Calculated properties

r2SCAN+rVV10 predicts that a neutral Cd vacancy (site 1 of 4) in PdPtCd4Zn2 (Pmm2) (32-atom cell, from the pure elements) (remark: doubtful: it includes the strain energy of another functional's geometry) has a defect formation energy of 1.12 eV.